First-principles data

In2Al5AsSb4P2 in Cm; PBEsol; E_f: -0.20 eV/atom
TiAlO3 in R3c; PBEsol; E_f: -2.91 eV/atom
YSc2In2N5 in Imm2; PBE; E_f: -0.95 eV/atom
HfTi4N5 in I4/m; MACE-MPA-0 (machine-learned potential); E_f: -1.78 eV/atom
YScN2 in P4/mmm; LDA (remark: doubtful: it includes the strain energy of another functional's geometry); E_f: -2.10 eV/atom
TaWS2Se2 in Pm, sheet, 1 layer; PBE+D3(BJ); E_f: -0.76 eV/atom
La2Ni5Cu5 in Amm2; PBE; E_f: -0.25 eV/atom
ZnBi2O6 in Pmn21; SCAN (remark: doubtful: it includes the strain energy of another functional's geometry); E_f: -0.88 eV/atom
BiSbSTe2 in Cm; r2SCAN; E_f: -0.23 eV/atom
MgZnO2 in P4/mmm; SevenNet-0 (machine-learned potential); E_f: -2.04 eV/atom
SnGeSe4, freestanding sheet; PBE; E_f: -0.21 eV/atom
ScInAl2O6 in R3; MACE-MPA-0 (machine-learned potential); E_f: -2.88 eV/atom
NaLiTaNbO6 in R3; PBE; E_f: -2.62 eV/atom
Hf5C2N3 in R-3m; PBE; E_f: -1.51 eV/atom
Hf2ZrSTe5 in Cm; PET-OMat-S (machine-learned potential) (remark: doubtful: it includes the strain energy of another functional's geometry); E_f: -0.96 eV/atom
zinc(II) oxide; PBE; E_f: -1.42 eV/atom [expt.: formation enthalpy -350 kJ/mol (wurtzite, 300 K)]
ZrSnO4 in I41/a; RPBE (remark: doubtful: it includes the strain energy of another functional's geometry); E_f: -2.28 eV/atom
MgCd4Te5 in I-4m2; LDA (remark: doubtful: it includes the strain energy of another functional's geometry); E_f: -0.46 eV/atom
Hg2ZnTe3 in Imm2; PBEsol (remark: doubtful: it includes the strain energy of another functional's geometry); E_f: -0.24 eV/atom
MnV3Al2B4 in Cm; PBEsol; E_f: -0.61 eV/atom
Pb3CdSeSTe2 in P1; r2SCAN; E_f: -0.56 eV/atom
SnSiGeC3 in Cm; LDA; E_f: 0.42 eV/atom
FeCoB2 in Pmn21; PBE; E_f: -0.37 eV/atom
In10Al2AsPSb10 in P1; MACE-MPA-0 (machine-learned potential); E_f: -0.13 eV/atom